Calculated properties

r²SCAN predicts that trigonal Li<sub>2</sub>EuSiO<sub>4</sub> (P3<sub>1</sub>21) has a theoretical density of 4.77 g cm⁻³, a formation energy ΔE<sub>cp</sub> relative to the most competing phases of -16 meV per atom and an E<sub>coh</sub> of 5.53 eV atom⁻¹. PBE gives tetragonal praseodymium osmium boride PrOs<sub>4</sub>B<sub>4</sub> (P4<sub>2</sub>/nmc) an incompressibility of 267 GPa. r²SCAN+rVV10 gives monoclinic tantalum molybdenum telluride TaMoTe<sub>4</sub> (Pm) an average volume per atom of 26.1 Å³ per atom. r²SCAN gives orthorhombic K-Au-Hg compound KAuHg (Imma) an average volume per atom of 26.3 Å³ per atom.